Simulation summary

Formula; Symmetry; Case; Theory; Remark; Result
BaIrCl6; R-3m; -; DFT-PBEsol; -; volume 24.5 Å³ per atom
NaBeSb; P63/mmc; -; DFT-PBEsol; without LO-TO splitting; top optical phonon 533 cm⁻¹
Mg₄NbPN₆; Cm; -; DFT-PBEsol; -; volume 12.0 Å³ per atom
Sc₂NiAs; Amm2; -; DFT-r2SCAN; -; volume 17.7 Å³ per atom
pyrochlore scandium pyrosilicate; Fd3̄m; ε_biax = -3% in the (111) plane, all other strains zero; r2SCAN+D3(BJ)-ATM; without LO-TO splitting; top optical phonon 982 cm⁻¹
GeSi6C; R3m; -; DFT-r2SCAN; without LO-TO splitting; top optical phonon 743 cm⁻¹
Zr₆AuP₂; P6̄2m; -; DFT-PBEsol; without LO-TO splitting; top optical phonon 309 cm⁻¹
Al₆TeSe₅; C2/m; -; DFT-PBEsol; -; energy of formation -0.40 eV per atom